## defect complex of an oxygen vacancy and an added nitrogen atom near the a-Al₂O₃/a-InGaZnO₄ heterointerface, a-Al₂O₃ side of interface 1, d = 0.6 Å
HISS results
remark: one site in one model; a metastable level in HSE06; the passivant doesn't stay bonded at the defect; includes a wider rearrangement of the stack; an unsure charge correction; its depth differs with its charge; the same calculation in HSE06 missed its lab check
(+5/+4) charge transition level above the VBM of amorphous InGaZnO₄: 2.48 eV

## periclase (magnesium oxide), Hg(Mg) defect, net spin moment: 1 μB for charge +1, 0 μB for charge 0
DFT-r2SCAN results
remark: from an extrapolated curve; such values missed their lab check
structural relaxation energy of the q = +1 state from the atomic positions of the q = 0 state: 0.82 eV
Huang–Rhys S of the final charge state +1 after a vertical transition at the geometry of charge state 0: 12

## unsupported (101) nanosheet comprising 6 cationic layers of t-ZrO₂ (P42/nmc), indexed using lattice constants 3.6 × 3.6 × 5.2 Å, uncoated, 1 V_O and 1 Zr-site Ca per lateral cell of 45 Å², dopants confined to the outermost cation plane
one-shot HSE06 on r2SCAN+rVV10 orbitals and geometries results
remark: not checked against measurements; the k-mesh can miss a band edge
ionisation energy I for the face near the dopant sites: 7.22 eV
ionization energy at the surface far from the dopants: 7.76 eV
electron affinity χ on the dopant side: 1.86 eV
E_EA at the face opposite the dopant side: 2.40 eV
theoretical band gap E_g (counting any surface states): 5.36 eV

## the aqueous reaction SiH(CH3)3 + H2O2 → Si(OH)(CH3)3 + H2O, undissociated molecules at 1 mol/L in pure water, no explicit solvent
PBE0-D3(BJ)/SMD//B3LYP-D4 results
remark: checked against only a few measurements
Δ_rG(25 °C): -428.4 kJ/mol

## (101)-oriented α-cristobalite SiO₂ with 4.9 × 10¹⁴ surface F atoms/cm², surface F atom (bonded to Zr of the adsorbate; 0.4 Å above the adsorbate-free surface's top heavy atom) beside reacted Zr(NMe2)4 (split into C6H18FN3Zr (with F from the slab, on O and Si) and C2H6N (on Si)), surface coverage 0.61 nm⁻²
HSE06 ΔSCF on r2SCAN+rVV10 geometries results
remark: its lab check passed, but had no case like this; other products may be lower
F 1s binding energy (referenced to the vacuum level of the adsorbate-free surface, calibrated to one measured line): 690.63 eV

## pristine bixbyite-type In₂O₃(111), surface In atom (bonded to 5 O, and to Br of the adsorbate; 0.9 Å below the adsorbate-free surface's top heavy atom; one of 2 alike) beside reacted HBr (split into Br (on In) and H (on O)), surface coverage 0.56 nm⁻²
r2SCAN ΔSCF on r2SCAN+rVV10 geometries results
remark: its lab check passed, but had no case like this; other products may be lower
XPS chemical shift of In 3d5/2 from the substrate component: 0.24 eV
initial-state In 3d5/2 chemical shift referenced to the substrate signal: 0.14 eV
In 3d5/2 core-level shift from the substrate line (final-state part only): 0.10 eV

## the gas-phase dissociative ionization e⁻ + ZrH(vinyl)3 → ZrH(vinyl)2 + C2H3⁺ + 2 e⁻
CCSD(T)//ωB97X-D3(BJ) results
remark: not checked against measurements
minimum energy thermochemically required for the reaction at 0 K: 12.12 eV

## unsaturated bond on a Ga atom bonded to three N atoms, close to the interface of SiO₂ on GaN(1-100), 0.7 Å into the GaN from interface 2, total charge 0, reaction: Ga• + HF → Ga-F + H
LC-ωPBE + transition-state theory with a kT/h prefactor results
remark: one path at one site in one model; an end point may not be fully relaxed; more than one step, with one saddle converged; not checked against measurements
log10 of the ZPE-corrected forward rate constant in s⁻¹ at 125 °C: -6.4
log10 of the ZPE-corrected forward rate constant in s⁻¹ at 400 °C: 1.7
log10 k_r (s⁻¹, ZPE-corrected, T = 125 °C): -1.3
log10 k_r (s⁻¹, ZPE-corrected, T = 400 °C): 4.7

## CH₃O* on O-precovered Rh(111), 11.9 O nm⁻², 1.01 nm² of surface per periodic cell
rev-vdW-DF2 results
sum of net atomic Bader charges over the adsorbate: -0.27 e
adsorption-induced work function change: -0.71 eV
ω_max of the adsorbate (harmonic): 3021 cm⁻¹

## HF attack on the Si-O bond of the cluster Si(OH)₃-OC(O)CH₃ representing deposited SiO₂, aqueous phase, 3 additional explicit water molecules, 1 M etchant, associative mechanism
PBE0-D3(BJ)/SMD//B3LYP-D4 results
remark: this method missed its lab check; in ωB97M-V/SMD it lies below a neighboring minimum, so is no barrier from that side
G_rel of the 3rd TS (Si–O bond scission with H transfer, T = 25 °C, zero at isolated reactants): 3.5 kJ/mol

## Σ9 (221)[1-10] STGB in fcc Cu, strained perpendicular to the boundary plane at 0 K, in-plane lattice constants frozen, 40-site cell, smallest lateral dimension 2.5 Å, interboundary distance 12 Å, ENCUT 450 eV, strain from the clean-bicrystal length
DFT-r2SCAN results
remark: not fully relaxed
centre-to-nearest-nucleus radius of the biggest void at 18% elongation: 2.9 angstrom
largest lateral slip between neighbouring atoms at 18% strain: 1.8 angstrom

## bare HfO₂(-111) slab of the monoclinic polymorph, reaction WCl5 → WCl4* + Cl* (dissociative adsorption), cell cross-section 1.31 nm² parallel to the surface
transition-state theory on rev-vdW-DF2//r2SCAN+rVV10 results
remark: r2SCAN+rVV10 missed its lab check on barriers
base-10 logarithm of the rate constant (s⁻¹) at 100 °C, with the adsorbed state as the initial state: 6.8
base-10 logarithm of the rate constant (s⁻¹) at 200 °C, with the adsorbed state as the initial state: 8.0
base-10 logarithm of the rate constant (s⁻¹) at 300 °C, with the adsorbed state as the initial state: 8.8
base-10 logarithm of the rate constant (s⁻¹) at 400 °C, with the adsorbed state as the initial state: 9.4

## α-alumina (space group R-3c), Cl(O)–Mg(Al) center, charge +1, spin 1/2, about C1 symmetry, nucleus: Al with 5 O at 1.77 to 2.02 Å and 1 Cl at 2.26 Å, 2.02 Å from the atom with the most spin
DFT-HSE06 results
remark: this charge is never the stable one; the sign means little, as η is near 1
aluminum-27 nuclear quadrupole coupling eQV_zz/h: -5.70 MHz
η_EFG: 0.90

## the reaction Ir(CH2CHCH2)(CO)3* → Ir(CH2CCH2)(CO)3* + H* on Ir(211) precovered with 7.7 CO per nm², 1.82 nm² cell
RPBE//rev-vdW-DF2 results
remark: the top lies below the separated reactants or products
energy of the activated complex relative to the reactant in the gas phase: 0.85 eV
E_TS(covered) − E_TS(clean), both relative to the gas phase: 2.52 eV

## baddeleyite (zirconia), F(O)–Nb(Zr) center, charge 0, spin 1, on the O site with 3 Zr at a mean 2.09 Å, about C1 symmetry, nucleus: Nb with 6 O at 2.09 to 2.28 Å and 1 F at 2.22 Å, part of the defect and with the most spin
r2SCAN on HSE06 geometries results
Voronoi atomic spin population ρ: 1.437 electrons

## N₂(ads) → 2 N(ads) on Ru(10-15) covered with 8.9 NH nm⁻², 1.35 nm² of surface per periodic cell
RPBE//rev-vdW-DF2 results
remark: the barrier may be too high, as the path starts above the reactants' lowest state; the reactant is unbound in this method, so this means little
barrier height from the adsorbed reactant to the transition state: 1.36 eV

## single interstitial Ir atom in a-SrTiO₃, total charge +1, sample mean over the set of cells
r2SCAN+rVV10 on r2SCAN geometries results
remark: not checked against measurements; a learned potential made the glass
energy barrier to migrate 10 Å from the most stable site: 3.16 eV

## hexagonal wurtzite Al₀.₈₆Sc₀.₁₄N(0001) slab between the Nb-terminated (111) surfaces of two NbN electrodes shorted together, t_FE = 8 cation layers, ordered alloy (minority-cation zigzag chains), B1-NbN strained to match the FE, single domain, abrupt electrode/FE interfaces
RPBE on r2SCAN+rVV10 geometries results
remark: the same calculation in HSE06 missed its lab check
n-type Schottky barrier with polarisation pointing away from the interface: 0.97 eV
n-type Schottky barrier with polarisation pointing towards the interface: 1.91 eV
hole Schottky barrier height with polarization pointing away from the interface: 2.62 eV
φ_Bp at the interface where P points from the film into the electrode: 1.68 eV

## hafnium (space group P6₃/mmc), B at a vacancy trap site, nearest neighbors of B: 6 Hf
DFT-r2SCAN results
remark: rough, from a coarse k-mesh
relaxation volume: 3.7 Å3

## splitting of the silicon model compound SiH₂(SiH₃)-SiH₃ at the Si-Si bond by the OH⁻ anion in water, 6 additional explicit water molecules, 1 M etchant, associative mechanism
r2SCAN-D4/SMD//B3LYP-D4 results
remark: this method missed its lab check
G_rel of the reactant complex (RC) at 25 °C, with the infinitely separated reactants set to zero: 29.1 kJ/mol
Gibbs free energy of the first transition state (Si-O bond formation) relative to the separated reactants at 25 °C: 49.9 kJ/mol
ΔG(INT1, adduct) at 25 °C relative to separated reactants: 38.0 kJ/mol
ΔG_TS2 (Si-Si breaking, T = 25 °C, relative to the free reactants): 62.1 kJ/mol
free energy of intermediate 2, with the bond cleaved and a new group on the centre, relative to the isolated reactants at 25 °C: 43.1 kJ/mol
ΔG‡ for H transfer via TS3 measured from the separated reactants at 25 °C: 34.7 kJ/mol

## gas-phase ion-pair formation e⁻ + GeCl3(NMe2) → GeCl3⁻ + NMe2⁺ (rearranged) + e⁻
ωB97M-V//ωB97X-D3(BJ) results
remark: not checked against measurements
minimum energy thermochemically required for the reaction at 0 K: 4.93 eV

## silicon vacancy (V_Si) in the vicinity of the Si(001)-Si₂N₂O interface, 5.0 Å into the Si from interface 2, Si coordination 4
DFT-HSE06 results
remark: one site in one model; one charge is only metastable; a nearby site is lower; a lower state of another sort isn't counted; its rebonding leaves an atom further out short of a bond; not converged with the cell's size; this method missed its lab check
vertical charge transition level above the Si VBM (charge +2 → +1): 0.17 eV
relaxation energy after the vertical transition from charge +2 to +1: 0.24 eV
vertical charge transition level above the Si VBM (charge +1 → +2): -0.24 eV
relaxation energy after the vertical transition from charge +1 to +2: 0.17 eV
total mass-weighted displacement, +2/+1: 2.4 amu^½ Å

## water attack on the Si-O linkage in the Si(OSiH₃)₃-OH cluster (a model of SiO₂), assisted by acetic acid, in aqueous solution, associative alternative to the lowest reaction path identified, at 1 M etchant with 3 more explicit waters
r2SCAN-D4/SMD//B3LYP-D4 results
remark: this method missed its lab check
Δ‡G at 25 °C (greatest increase from the reactants or any preceding local minimum): 61.7 kJ/mol

## 4H-silicon carbide (space group P6₃mc), Pt(Si) defect, 4H polytype, charge -1, spin 3/2, on the hexagonal site of Si, about C3v symmetry, nucleus: Si with 4 C at 1.84 to 1.90 Å, 3.11 Å from the atom with the most spin, mean of 3 alike
DD-PBE0 on HSE06 geometries results
Voronoi atomic spin population ρ: 0.023 electrons

## GaF₃(01-12) with a single GaF₃ unit added, ligand transfer F* + Hhfac → hfac* + HF, which hands hfac to the added Ga atom (originally bonded to 6 F), simulation cell with a 2.01 nm² cross-section parallel to the surface
r2SCAN+rVV10 results
remark: not checked against measurements; a surface atom is also pulled from its site
energy change from the most tightly bound state found to the separated products: 1.51 eV

## interstitial O near the interface of ZrO₂/SiO₂ on Si(001), 6.5 Å into the Si from interface 1, the upper (001) face of Si against SiO2, bonded to 2 Si at charge 0
DFT-HSE06 results
remark: one site in one model; shallow levels aren't counted
charge state stable for all Fermi levels in the Si band gap: 0.00 e

## wurtzite gallium nitride (space group P6₃mc), As(N)–Li(Ga) center, lowest-energy configuration for each charge state
HSEsol results
remark: not checked against measurements
lowest eigenvalue of the elastic dipole tensor in charge state 0 (positive for lattice expansion): -3.8 eV
second-largest principal component of the elastic dipole tensor for charge state 0 (positive if the defect expands the lattice): 17.4 eV
maximum eigenvalue of the elastic dipole tensor P_ij for q = 0 (positive = expansive): 21.4 eV

## perovskite BaTiO₃ with 1 Bi and 1 Li both substituting for Ba per 8 formula units, lowest-energy ordering found, stress-free, P4mm symmetry, pseudocubic a ≤ b ≤ c, single-domain clamped crystal at 0 K
DFT (LDA) results
remark: the same calculation in r2SCAN+rVV10 missed its lab check; the cell is polar, so this may be a frozen ferroelectric's response
Tr(ε_static)/3: 112
static relative permittivity along the a axis: 156
static dielectric tensor component ε_bb: 156
c-axis static dielectric constant: 22.7

## zircon (ZrSiO₄), La(Zr)–Hᵢ center, charge +2, spin 1, about C1 symmetry, nucleus: O with 1 Si at 1.60 Å, 1 Zr at 2.17 Å and 1 La at 2.41 Å, 2.33 Å from the atom with the most spin
PBEsol on HSE06 geometries results
remark: the defect's images may have set the spin's place
¹⁷O A_iso: -2.94 MHz
¹⁷O dipolar hyperfine coupling T (A∥ = a_iso + 2T): -14.4 MHz
¹⁷O quadrupole coupling constant: 4.00 MHz
Voronoi atomic spin population ρ: 0.175 electrons

## ferroelectric o-phase (Pca21) Hf₀.₅Zr₀.₅O₂ (001) layer between two grounded O-terminated IrO₂ (100) contacts, 10 cation planes thick, ordered alloy, rutile IrO2 strained to fit the film, abrupt single-domain model, polarization counted from cubic fluorite
LDA on r2SCAN+rVV10 geometries results
remark: the same calculation in r2SCAN+rVV10 missed its lab check; includes any change in the interface's bonding
n-type Schottky barrier for P away from the electrode relative to P toward it: 1.90 eV

## ordered AlSb₀.₅As₀.₅ (space group P-4m2), Sn(Sb) defect, ordered alloy
r2SCAN+rVV10 with HSE06 band edges results
remark: such peaks were too low in GaN; this method missed its lab check on levels
vertical emission energy for radiative electron capture by the 0 state: 0.46 eV

## BAs (F-43m) at 3.12% Si occupancy of the B site (1.1×10²¹ Si atoms per cm³), neutral dopants in a periodic supercell, undoped r2SCAN lattice parameters, without SOC
DFT-r2SCAN results
remark: the same calculation in HSE06 missed its lab check
ε_F − ε_v: 1.590 eV
electron optical mass: 0.379 m_e
intraband plasma frequency: 2.04 eV